First-principles data

* nickel monoaluminide [Pm-3m], solute Pt atoms, chemical potentials bounded by the elemental phases or spontaneous vacancy formation, competing compounds not considered: PBEsol on r2SCAN geometries (remark: the same calculation in r2SCAN missed its lab check) activation energy for Ni-vacancy-mediated diffusion at equilibrium under Ni-rich conditions, referenced to the most stable site 4.13 eV, equilibrium activation energy for diffusion by the Ni vacancy mechanism, relative to its most stable site (Al-rich limit) 2.83 eV